Relaxed structures from a DFT study of Al on Zn's site at the threading mixed (a+c) dislocation in ZnO (P63mc)

They can include metastable forms and reference structures, such as a clean host or a free molecule. Learned potentials proposed many of the starting structures, and made any amorphous part.

The defect in the dipole's cell (AlO336Zn335, charge +1), relaxed in r2SCAN:
672
Lattice="19.4025 -19.5811 2.2742 19.1206 19.5811 -3.3933 0 0 10.4225" pbc="T T T"
O 21.898 9.301 -1.962
O 17.099 12.106 -1.975
O 23.555 12.129 -1.99
O 20.348 12.106 -1.915
O 15.588 14.994 -1.886
Zn 28.357 7.492 -1.783
O 18.896 14.917 -1.794
O 22.137 14.93 -1.809
Zn 13.818 10.255 -1.637
Zn 26.731 10.254 -1.623
O 17.638 17.727 -1.575
O 20.865 17.719 -1.589
Zn 15.413 7.333 -1.504
Zn 26.884 4.748 -1.379
Zn 25.157 7.488 -1.437
Zn 17.027 10.201 -1.405
Zn 23.519 10.262 -1.391
Zn 15.47 13.067 -1.412
Zn 25.187 13.062 -1.408
Zn 18.695 7.411 -1.307
Zn 21.951 7.457 -1.285
Zn 20.285 10.226 -1.321
Zn 18.725 13.015 -1.275
Zn 21.968 13.042 -1.275
Zn 23.73 4.688 -1.157
Zn 17.264 15.827 -1.151
Zn 20.512 4.662 -1.11
Zn 20.528 15.828 -1.109
Zn 28.889 2.108 -1.038
Zn 35.746 0.903 -0.947
Zn 32.531 1.271 -0.935
Zn 25.735 1.932 -0.932
Zn 19.269 18.621 -0.871
Zn 19.352 1.898 -0.831
Zn 22.547 1.903 -0.844
Zn 30.63 -0.525 -0.731
O 32.93 4.797 -0.689
Zn 27.656 -0.814 -0.596
Zn 24.504 -0.881 -0.536
O 8.451 1.942 -0.518
O 11.651 1.884 -0.537
Zn 34.595 3.756 -0.434
O 7.219 4.709 -0.285
Zn 26.538 -3.667 -0.17
Zn 13.007 0.552 -0.223
Zn 29.796 -3.526 -0.103
O 10.549 4.621 -0.123
O 9.029 7.481 -0.074
O 31.65 -4.412 -0.04
Zn 3.65 0.919 0.036
Zn 6.847 0.932 0.012
Zn 10.027 0.874 -0.005
O 29.848 4.8 -0.005
Zn 17.025 -3.749 0.137
O 10.695 10.324 0.09
Zn 28.362 -6.429 0.183
Zn 5.584 3.734 0.247
O 12.301 7.375 0.183
O 28.254 7.546 0.183
Zn 8.83 3.709 0.309
O 26.657 10.303 0.345
Zn 31.571 4.095 0.394
O 13.954 4.395 0.353
Zn 7.359 6.538 0.44
O 13.878 10.247 0.359
Zn 31.612 -6.341 0.5
Zn 12.122 3.561 0.515
O 15.473 7.335 0.494
O 25.113 7.492 0.531
O 12.339 -4.733 0.626
O 26.847 4.717 0.586
Zn 10.587 6.455 0.613
Zn 29.929 6.661 0.605
O 17.057 10.22 0.584
O 23.481 10.288 0.581
O 15.513 13.101 0.585
O 25.122 13.12 0.565
Zn 15.577 -6.582 0.673
O 33.79 -1.737 0.741
O 18.717 7.4 0.679
O 21.944 7.448 0.691
O 20.28 10.243 0.658
O 18.728 13.053 0.708
O 21.936 13.085 0.702
O 10.74 -7.493 0.79
O 17.248 4.538 0.773
O 23.734 4.652 0.816
Zn 12.22 9.253 0.822
Zn 28.33 9.397 0.804
O 17.329 15.891 0.84
Zn 33.306 -3.647 0.921
O 28.988 1.985 0.938
O 20.528 4.62 0.874
Zn 13.821 6.307 0.946
O 20.518 15.886 0.873
Zn 14.043 -3.935 1.031
O 35.745 0.983 1.036
O 32.545 1.3 1.046
O 25.783 1.865 1.05
Zn 13.87 12.084 1.014
O 22.581 1.848 1.138
Zn 28.489 3.867 1.145
Zn 26.77 6.609 1.072
Zn 15.424 9.219 1.096
Zn 25.124 9.358 1.121
O 19.247 18.689 1.108
O 7.59 -7.467 1.178
Zn 12.42 -6.595 1.208
O 9.295 -4.689 1.202
O 30.532 -0.631 1.244
O 16.166 1.713 1.177
O 19.375 1.825 1.154
Zn 17.099 12.08 1.242
Zn 23.572 12.132 1.249
Zn 17.084 6.452 1.26
Zn 23.577 6.545 1.314
Zn 18.668 9.285 1.262
Zn 21.914 9.325 1.274
Zn 20.351 12.097 1.315
Zn 15.701 14.928 1.314
Zn 10.816 -9.344 1.389
O 24.552 -0.941 1.445
O 27.738 -0.899 1.406
Zn 35.474 -0.935 1.447
Zn 15.579 3.615 1.354
Zn 20.348 6.519 1.373
Zn 18.927 14.878 1.43
Zn 22.143 14.906 1.425
O 6.2 -4.634 1.468
O 11.329 -1.95 1.507
O 14.924 -1.376 1.546
O 18.122 -1.025 1.548
O 21.343 -0.961 1.483
Zn 18.899 3.717 1.549
Zn 25.358 3.756 1.458
O 34.514 3.858 1.522
Zn 32.436 -0.643 1.624
Zn 22.156 3.737 1.57
Zn 20.863 17.682 1.639
Zn 9.251 -6.574 1.694
O 8.164 -1.821 1.652
O 12.964 0.584 1.731
Zn 17.662 17.673 1.655
Zn 10.944 -3.839 1.753
O 20.127 -3.76 1.85
O 23.332 -3.744 1.77
O 26.546 -3.727 1.814
O 29.555 -3.294 1.787
O 4.959 -1.83 1.754
Zn 24.205 0.967 1.846
Zn 27.445 1.07 1.765
Zn 30.737 1.676 1.829
Zn 34.211 1.945 1.825
Zn 17.82 0.899 1.918
Zn 20.993 0.945 1.886
O 20.133 -14.892 2.042
O 23.354 -14.88 1.962
O 21.905 -6.546 2.027
O 25.146 -6.531 2.003
O 3.667 0.962 2.016
O 6.873 0.986 1.99
O 10.044 0.954 1.967
O 21.9 -12.115 2.114
O 25.149 -12.089 2.087
O 23.572 -9.324 2.099
O 16.962 -3.884 2.097
Zn 7.825 -3.712 2.083
Al 29.283 -1.585 2.053
Zn 14.849 0.628 2.099
O 20.342 -9.344 2.205
O 26.841 -9.281 2.153
O 18.694 -6.593 2.218
O 28.436 -6.419 2.179
Zn 4.634 -3.718 2.234
Zn 22.959 -1.844 2.195
Zn 26.142 -1.827 2.186
O 31.369 3.712 2.225
O 5.606 3.783 2.231
O 16.977 -14.836 2.253
O 18.692 -12.096 2.287
Zn 19.764 -1.859 2.261
Zn 13.05 -1.464 2.332
Zn 9.827 -0.973 2.339
O 8.872 3.782 2.298
Zn 19.846 -18.692 2.362
Zn 16.583 -1.975 2.363
Zn 6.586 -0.919 2.428
O 7.382 6.582 2.422
O 17.119 -9.329 2.478
O 31.718 -6.399 2.526
Zn 21.751 -4.646 2.517
Zn 24.943 -4.629 2.495
Zn 3.362 -0.934 2.486
O 12.204 3.673 2.518
Zn 21.766 -15.877 2.552
O 15.495 -12.068 2.618
O 15.488 -6.547 2.638
Zn 28.253 -4.476 2.58
Zn 33.063 4.648 2.588
O 10.631 6.503 2.6
O 29.853 6.544 2.571
Zn 18.583 -15.902 2.679
Zn 23.536 -13.054 2.681
Zn 25.203 -10.228 2.735
Zn 23.532 -7.444 2.672
Zn 26.777 -7.385 2.709
Zn 18.624 -4.695 2.698
Zn 11.729 1.735 2.683
Zn 2.071 1.855 2.743
Zn 5.278 1.885 2.708
Zn 8.488 1.873 2.715
Zn 20.324 -13.077 2.778
Zn 21.981 -10.267 2.772
Zn 20.348 -7.473 2.787
O 12.272 9.275 2.818
O 28.26 9.327 2.77
Zn 28.43 -10.233 2.851
O 13.92 -9.306 2.896
O 13.843 -3.666 2.883
Zn 7.232 4.675 2.94
Zn 17.155 -13.042 3.027
Zn 18.781 -10.257 2.96
Zn 30.009 -7.366 2.952
O 33.523 -3.577 2.956
O 13.876 6.316 2.95
O 26.699 6.526 3.04
O 13.898 12.14 3.012
O 12.313 -12.045 3.1
Zn 17.164 -7.467 3.081
O 28.365 3.715 3.112
Zn 10.529 4.573 3.089
Zn 8.998 7.465 3.145
O 15.458 9.22 3.091
O 25.082 9.318 3.09
O 12.331 -6.506 3.177
Zn 15.5 -4.658 3.186
O 17.116 6.419 3.249
O 18.683 9.269 3.246
O 21.901 9.3 3.249
O 17.12 12.091 3.232
O 23.559 12.127 3.221
Zn 15.598 -10.235 3.308
Zn 30.04 4.727 3.264
O 23.536 6.49 3.287
Zn 10.644 10.3 3.301
O 20.357 12.101 3.295
O 15.655 14.968 3.311
O 10.731 -9.278 3.356
Zn 32.092 -4.748 3.366
O 35.475 -0.864 3.426
O 15.642 3.54 3.361
O 25.28 3.678 3.429
O 20.343 6.475 3.353
Zn 12.236 7.354 3.393
Zn 28.358 7.496 3.431
O 18.92 14.908 3.417
O 22.147 14.927 3.403
Zn 14.005 -12.961 3.469
Zn 14.004 -7.463 3.544
O 18.906 3.651 3.538
Zn 13.837 4.387 3.534
O 32.433 -0.605 3.576
O 22.121 3.665 3.55
Zn 13.833 10.221 3.597
Zn 26.732 10.256 3.589
O 17.662 17.719 3.641
O 20.876 17.717 3.622
O 9.163 -6.499 3.662
O 10.804 -3.701 3.717
O 27.326 0.988 3.735
Zn 15.416 7.321 3.712
Zn 12.408 -10.204 3.758
O 29.204 -1.516 3.805
O 24.134 0.876 3.826
O 30.661 1.43 3.783
O 34.232 2.079 3.803
Zn 26.886 4.749 3.83
Zn 25.156 7.489 3.776
Zn 17.036 10.191 3.81
Zn 23.521 10.262 3.821
Zn 15.497 13.045 3.805
Zn 25.189 13.063 3.804
Zn 12.509 -4.673 3.875
O 17.78 0.826 3.895
O 20.946 0.863 3.865
Zn 18.697 7.407 3.906
Zn 21.95 7.457 3.928
Zn 20.288 10.223 3.892
Zn 18.736 13.009 3.939
Zn 21.973 13.04 3.937
Zn 10.839 -7.444 4.037
Zn 33.842 -1.835 3.956
Zn 17.21 4.588 3.985
O 7.736 -3.63 4.055
O 14.77 0.575 4.059
Zn 20.511 4.661 4.102
Zn 23.726 4.693 4.056
Zn 17.305 15.82 4.084
Zn 20.544 15.827 4.106
O 4.581 -3.653 4.21
O 19.716 -1.937 4.239
O 22.917 -1.92 4.174
O 26.115 -1.895 4.163
Zn 28.889 2.108 4.172
O 19.851 -18.641 4.343
O 16.586 -2.104 4.339
O 12.963 -1.326 4.295
O 9.736 -0.879 4.325
Zn 35.76 0.906 4.258
Zn 32.571 1.272 4.308
Zn 25.717 1.956 4.297
Zn 19.287 18.622 4.343
Zn 7.634 -7.45 4.425
O 6.516 -0.842 4.409
Zn 16.149 1.845 4.388
Zn 19.351 1.896 4.381
Zn 22.543 1.905 4.368
O 21.769 -15.831 4.531
Zn 9.331 -4.716 4.45
O 21.716 -4.689 4.493
O 24.983 -4.657 4.48
O 3.315 -0.868 4.465
Zn 30.656 -0.497 4.455
O 32.904 4.761 4.536
O 28.357 -4.56 4.612
Zn 27.64 -0.747 4.647
O 18.561 -15.842 4.654
O 23.535 -13.018 4.658
O 21.957 -10.247 4.746
O 25.205 -10.211 4.716
O 23.52 -7.446 4.65
O 26.793 -7.404 4.699
O 18.537 -4.758 4.665
Zn 6.204 -4.653 4.709
Zn 11.249 -2.075 4.749
Zn 21.32 -0.893 4.711
Zn 24.507 -0.874 4.682
O 2.027 1.913 4.721
O 5.238 1.942 4.686
O 8.453 1.943 4.693
O 11.653 1.885 4.674
O 20.299 -13.041 4.752
O 28.465 -10.208 4.84
O 20.291 -7.486 4.757
Zn 14.892 -1.302 4.778
Zn 18.105 -0.917 4.771
Zn 34.596 3.754 4.783
O 18.725 -10.251 4.929
Zn 8.131 -1.874 4.883
O 7.22 4.708 4.926
O 17.094 -13.01 4.993
O 17.072 -7.509 5.048
O 30.097 -7.359 4.955
Zn 23.336 -3.681 4.997
Zn 26.589 -3.631 5.022
Zn 4.941 -1.866 4.985
Zn 13.007 0.552 4.988
Zn 18.275 -17.741 5.109
O 15.346 -4.772 5.139
Zn 20.137 -3.682 5.084
O 10.551 4.622 5.088
O 9.029 7.477 5.136
Zn 23.39 -14.912 5.195
Zn 25.126 -6.476 5.237
Zn 3.654 0.92 5.247
Zn 6.85 0.933 5.223
Zn 10.028 0.875 5.206
O 29.863 4.774 5.227
Zn 20.194 -14.931 5.281
Zn 25.15 -12.096 5.316
O 15.508 -10.27 5.273
Zn 23.575 -9.296 5.334
Zn 21.91 -6.493 5.262
O 31.818 -4.522 5.262
Zn 17.029 -3.75 5.348
O 10.694 10.316 5.295
O 13.889 -13.047 5.431
Zn 21.933 -12.119 5.352
Zn 20.376 -9.32 5.447
Zn 26.807 -9.278 5.376
Zn 28.365 -6.462 5.365
Zn 29.965 -3.948 5.437
O 12.304 7.38 5.395
O 28.261 7.535 5.397
Zn 17.066 -14.899 5.497
Zn 18.755 -12.114 5.531
O 13.895 -7.516 5.508
Zn 18.732 -6.54 5.463
Zn 5.585 3.734 5.458
Zn 8.832 3.71 5.519
Zn 31.562 3.993 5.624
O 13.955 4.398 5.565
O 13.873 10.282 5.587
O 26.66 10.3 5.557
O 12.318 -10.263 5.722
Zn 17.182 -9.343 5.723
Zn 12.123 3.562 5.727
Zn 7.359 6.537 5.651
O 15.472 7.346 5.709
O 25.116 7.488 5.743
Zn 31.66 -6.5 5.823
O 12.341 -4.732 5.837
O 26.85 4.707 5.797
Zn 10.59 6.458 5.825
Zn 29.935 6.64 5.818
O 17.057 10.224 5.797
O 23.482 10.288 5.794
O 15.51 13.1 5.792
O 25.122 13.119 5.777
Zn 15.577 -12.128 5.869
Zn 15.578 -6.581 5.885
O 18.718 7.402 5.891
O 21.946 7.448 5.904
O 20.28 10.244 5.871
O 18.724 13.053 5.921
O 21.934 13.085 5.914
O 10.741 -7.492 6.001
O 33.846 -1.748 5.95
O 17.248 4.541 5.986
O 23.738 4.648 6.03
Zn 12.225 9.261 6.035
Zn 28.331 9.389 6.015
Zn 14.006 -9.354 6.142
O 28.97 1.958 6.147
O 20.529 4.62 6.086
O 17.276 15.878 6.069
O 20.5 15.884 6.088
Zn 14.044 -3.934 6.242
Zn 33.456 -3.657 6.227
O 35.761 0.99 6.245
Zn 13.822 6.311 6.159
Zn 13.831 12.153 6.248
Zn 12.419 -12.103 6.343
O 32.58 1.3 6.277
O 22.58 1.846 6.35
O 25.786 1.856 6.278
Zn 26.772 6.6 6.281
Zn 15.415 9.237 6.308
Zn 25.124 9.356 6.333
O 19.233 18.685 6.322
O 7.591 -7.466 6.39
Zn 12.421 -6.594 6.42
O 9.297 -4.689 6.413
O 30.618 -0.63 6.379
O 16.166 1.714 6.388
O 19.374 1.825 6.366
Zn 28.483 3.838 6.358
Zn 17.082 6.457 6.471
Zn 23.579 6.543 6.526
Zn 18.667 9.287 6.475
Zn 21.914 9.325 6.485
Zn 17.088 12.087 6.456
Zn 20.347 12.099 6.528
Zn 23.57 12.133 6.461
Zn 15.603 14.926 6.539
Zn 10.818 -9.342 6.602
O 27.705 -0.926 6.607
Zn 15.579 3.616 6.566
Zn 20.349 6.519 6.585
Zn 18.897 14.882 6.642
Zn 22.131 14.908 6.637
O 6.204 -4.634 6.68
O 11.33 -1.95 6.719
O 21.342 -0.964 6.694
O 24.545 -0.954 6.661
Zn 35.513 -0.923 6.664
Zn 25.361 3.749 6.675
O 34.522 3.863 6.738
O 14.924 -1.376 6.757
O 18.122 -1.025 6.759
Zn 32.484 -0.668 6.834
Zn 18.898 3.718 6.761
Zn 22.157 3.736 6.781
Zn 9.252 -6.574 6.906
O 8.166 -1.821 6.863
O 12.965 0.584 6.942
Zn 17.644 17.667 6.864
Zn 20.854 17.681 6.852
Zn 10.946 -3.839 6.965
O 23.354 -3.749 6.98
O 26.622 -3.744 7.006
O 4.964 -1.831 6.965
Zn 27.447 1.011 6.979
Zn 30.703 1.51 6.994
O 18.234 -17.67 7.085
O 20.135 -3.762 7.061
Zn 17.82 0.899 7.129
Zn 20.992 0.943 7.097
Zn 24.202 0.957 7.055
Zn 34.234 1.952 7.053
O 23.354 -14.88 7.172
O 21.907 -6.547 7.237
O 25.155 -6.534 7.216
O 3.672 0.962 7.228
O 6.876 0.986 7.202
O 10.046 0.954 7.178
O 20.133 -14.89 7.253
O 21.899 -12.114 7.325
O 25.147 -12.094 7.297
O 23.571 -9.323 7.31
O 28.426 -6.491 7.347
O 16.965 -3.886 7.309
Zn 7.828 -3.711 7.295
Zn 29.377 -1.742 7.331
Zn 14.849 0.628 7.31
O 20.341 -9.343 7.416
O 26.835 -9.298 7.36
O 18.694 -6.595 7.429
Zn 4.641 -3.718 7.446
O 29.973 -3.702 7.351
Zn 22.955 -1.851 7.408
Zn 26.153 -1.836 7.39
O 5.607 3.783 7.442
O 16.973 -14.835 7.462
O 18.688 -12.096 7.498
Zn 19.763 -1.862 7.472
Zn 13.051 -1.464 7.543
O 31.376 3.669 7.47
O 8.874 3.782 7.509
Zn 19.854 -18.689 7.572
Zn 16.583 -1.976 7.574
Zn 9.828 -0.973 7.55
Zn 6.59 -0.919 7.64
O 7.383 6.581 7.634
O 17.114 -9.334 7.69
Zn 21.764 -4.646 7.726
Zn 24.977 -4.625 7.692
Zn 3.37 -0.934 7.698
O 12.206 3.673 7.73
Zn 21.766 -15.875 7.763
O 15.483 -12.081 7.834
O 15.488 -6.549 7.849
O 31.688 -6.376 7.788
Zn 28.221 -4.578 7.836
Zn 33.05 4.649 7.784
O 10.632 6.502 7.812
O 29.853 6.537 7.784
Zn 18.582 -15.898 7.889
Zn 23.533 -13.056 7.892
Zn 25.197 -10.236 7.949
Zn 23.536 -7.441 7.884
Zn 26.77 -7.412 7.94
Zn 18.629 -4.696 7.908
Zn 11.731 1.735 7.894
Zn 5.282 1.885 7.92
Zn 8.49 1.873 7.926
Zn 20.323 -13.075 7.989
Zn 21.981 -10.265 7.983
Zn 20.35 -7.472 7.999
Zn 2.077 1.856 7.956
O 12.266 9.277 8.03
O 28.259 9.324 7.981
Zn 28.431 -10.237 8.064
O 13.917 -9.309 8.108
O 13.844 -3.667 8.095
Zn 17.151 -13.042 8.239
Zn 18.78 -10.257 8.171
Zn 30.002 -7.378 8.188
O 33.424 -3.598 8.204
Zn 7.234 4.675 8.151
O 13.875 6.318 8.162
O 26.698 6.522 8.249
O 13.854 12.182 8.243
O 12.309 -12.052 8.308
Zn 17.164 -7.47 8.292
O 28.354 3.698 8.327
Zn 10.53 4.573 8.3
O 15.446 9.235 8.302
O 25.081 9.317 8.302
O 12.331 -6.507 8.388
Zn 15.501 -4.66 8.396
Zn 31.633 -4.456 8.358
Zn 9 7.464 8.356
Zn 15.592 -10.245 8.518
Zn 30.036 4.709 8.452
O 17.113 6.425 8.459
O 23.537 6.486 8.499
O 18.676 9.276 8.458
Zn 10.644 10.309 8.514
O 10.731 -9.281 8.569
O 35.453 -0.866 8.64
O 15.643 3.542 8.572
O 25.285 3.664 8.647
O 20.341 6.477 8.564
Zn 12.236 7.358 8.603
Zn 13.988 -12.99 8.675
O 18.906 3.653 8.75
Zn 13.838 4.39 8.746
Zn 14.003 -7.466 8.755
O 32.401 -0.627 8.798
O 22.121 3.663 8.761
O 9.162 -6.5 8.873
O 10.803 -3.702 8.928
Zn 12.407 -10.212 8.97
O 24.137 0.871 9.036
O 27.355 0.928 8.966
O 30.607 1.332 8.962
O 34.21 2.074 9.029
Zn 12.509 -4.674 9.087
O 17.779 0.828 9.106
O 20.947 0.865 9.076
Zn 10.839 -7.447 9.248
Zn 33.821 -1.851 9.164
Zn 17.21 4.593 9.195
O 7.733 -3.63 9.267
O 29.272 -1.827 9.304
O 14.769 0.576 9.27
O 4.574 -3.654 9.423
O 22.909 -1.922 9.386
O 26.107 -1.917 9.374
O 19.712 -1.936 9.45
O 12.962 -1.326 9.506
O 9.734 -0.88 9.537
O 19.859 -18.64 9.555
Zn 7.634 -7.452 9.636
O 16.585 -2.104 9.55
O 6.512 -0.843 9.62
Zn 16.149 1.847 9.599
O 21.772 -15.831 9.743
Zn 9.33 -4.717 9.662
O 21.7 -4.694 9.7
O 24.938 -4.671 9.672
O 3.308 -0.87 9.678
O 28.224 -4.626 9.799
O 18.565 -15.839 9.865
O 23.535 -13.019 9.87
O 25.205 -10.215 9.929
O 23.513 -7.452 9.861
O 26.79 -7.413 9.927
O 18.531 -4.759 9.874
Zn 6.2 -4.653 9.921
Zn 21.315 -0.891 9.923
O 2.021 1.911 9.934
O 5.234 1.941 9.898
O 20.3 -13.04 9.963
O 21.956 -10.249 9.956
O 20.289 -7.488 9.968
Zn 11.248 -2.075 9.96
Zn 14.891 -1.302 9.99
Zn 18.103 -0.916 9.983
O 18.725 -10.251 10.14
O 28.467 -10.212 10.052
Zn 8.129 -1.874 10.095
O 17.096 -13.006 10.204
O 30.069 -7.36 10.185
Zn 23.315 -3.686 10.209
Zn 4.937 -1.867 10.197
Zn 18.287 -17.736 10.322
O 17.07 -7.509 10.258
Zn 20.128 -3.682 10.294
Zn 23.393 -14.913 10.407
Zn 25.122 -6.481 10.444
O 15.343 -4.773 10.35
Zn 20.198 -14.929 10.493
Zn 25.151 -12.099 10.529
O 15.508 -10.269 10.483
Zn 23.574 -9.299 10.545
Zn 21.907 -6.494 10.473
O 13.888 -13.045 10.638
Zn 21.933 -12.119 10.563
Zn 26.809 -9.283 10.589
Zn 17.073 -14.894 10.711
Zn 18.757 -12.112 10.743
Zn 20.376 -9.321 10.658
O 13.894 -7.517 10.719
Zn 18.73 -6.539 10.673
O 12.317 -10.266 10.935
Zn 17.182 -9.343 10.933
Zn 15.574 -12.128 11.075
Zn 14.004 -9.355 11.353
Zn 12.417 -12.107 11.556
O 18.222 -17.674 12.299
